DFT results

HSE06 gives F at an interstitial site (Fᵢ) in alpha-quartz silicon dioxide (net spin 0 μB at charge +1 and 1 μB at charge 0, in a metastable form at charge +1) (remark: the same atoms are lower as another defect; one vibration describes it poorly; from an extrapolated curve; such values missed their lab check) a dimensionless Huang–Rhys coupling constant S for the defect relaxing in charge state +1 from its charge 0 geometry of 99.